DFT results

| Compound | Symmetry | Theory | Shortfall of the RPA's cohesive energy [eV per atom] |
|---|---|---|---|
| BeSiAsP | Cc | derived from diffusion Monte Carlo on cohesion (with LDA's fixed nodes) and from the RPA on formation and cohesion (on r2SCAN's orbitals) | 0.09 |
| SiS2 (silicon disulfide) | No. 14 | derived from diffusion Monte Carlo on cohesion (with LDA's fixed nodes) and from the RPA on formation and cohesion (on r2SCAN's orbitals) | 0.20 |
| Sr8ON4 | No. 216 | derived from diffusion Monte Carlo on cohesion (with LDA's fixed nodes) and from the RPA on formation and cohesion (on r2SCAN's orbitals) | 0.07 |
| B6As | Pmna | derived from diffusion Monte Carlo on cohesion (with LDA's fixed nodes) and from the RPA on formation and cohesion (on r2SCAN's orbitals) | 0.37 |
| BaAl(BO3)F2 (BABF) | No. 176 | derived from diffusion Monte Carlo on cohesion (with LDA's fixed nodes) and from the RPA on formation and cohesion (on r2SCAN's orbitals) | 0.25 |
| CaC2 | I4/mmm | derived from diffusion Monte Carlo on cohesion (with LDA's fixed nodes) and from the RPA on formation and cohesion (on r2SCAN's orbitals) | 0.39 |
| cristobalite-type phosphorus oxynitride | No. 24 | derived from diffusion Monte Carlo on cohesion (with LDA's fixed nodes) and from the RPA on formation and cohesion (on r2SCAN's orbitals) | 0.28 |
| wurtzite beryllium oxide | - | derived from diffusion Monte Carlo on cohesion (with LDA's fixed nodes) and from the RPA on formation and cohesion (on r2SCAN's orbitals) | 0.19 |